First-principles data

PET-OMAD-S (machine-learned potential) predicts that a neutral vacant zinc site (4-fold site) in Ba₂Pd₄Zn₃Ga (space group P4̄m2) (30-atom supercell, elemental reference states) has a defect formation energy of 0.98 eV. PBEsol gives a neutral vacant oxygen site (site 6 of 6) in Lu₄Zr₃O₁₂ (space group P1̄) (38-atom supercell, elemental reference states) a defect formation energy of 6.44 eV. HSE06 predicts that a neutral vacant lutetium site in Lu₂AlNbO₇ (space group Cm) (33-atom supercell, elemental reference states) has a defect formation energy of 13.99 eV. PET-OMat-S (machine-learned potential) predicts that a neutral magnesium antisite on the cadmium site in MgCdZnS₃ (space group Cm) (36-atom supercell, elemental reference states) has a defect formation energy of -1.54 eV. PET-OMat-S (machine-learned potential) predicts that a neutral vacant tantalum site in Ta₂CN (space group P6̄m2) (36-atom supercell, elemental reference states) has a defect formation energy of 4.86 eV. r2SCAN gives a neutral S vacancy (site 5 of 5) in CdS (space group R3m) (40-atom cell, S-rich) a defect formation energy of 3.23 eV. SOGGA predicts that a neutral carbon interstitial in Cu₂Ni₃Ge₂ (space group R3̄m) (28-atom supercell, elemental reference states) (remark: doubtful: it includes the strain energy of another functional's geometry) has a defect formation energy of 2.56 eV. PBEsol gives a neutral vacant zinc site in Zn₃Al₂Te₆ (space group R3) (33-atom supercell, elemental reference states) a defect formation energy of 1.54 eV. PET-OMat-S (machine-learned potential) predicts that a neutral Sc-on-Ge antisite in Sc4GeS2 (space group P21/m) (28-atom cell, from the pure elements) has a defect formation energy of 3.62 eV. r2SCAN+D3(BJ)-ATM gives a neutral vacant zinc site (site 4 of 6) in Mg₃Zn₈Ga (space group Cm) (36-atom supercell, elemental reference states) a defect formation energy of 0.37 eV. PBEsol gives a neutral cadmium antisite on the tellurium site (next to 2 Cd and 4 Mg) in ordered Mg₀.₅Cd₀.₅Te (space group C2/m) (48-atom supercell, elemental reference states) a defect formation energy of 1.19 eV. r2SCAN+SOC predicts that a neutral vacant carbon site (next to 3 Si and 1 W) in WTiSi₃C₅ (space group P3m1) (40-atom supercell, elemental reference states) (remark: doubtful: it includes the strain energy of another functional's geometry) has a defect formation energy of 1.85 eV.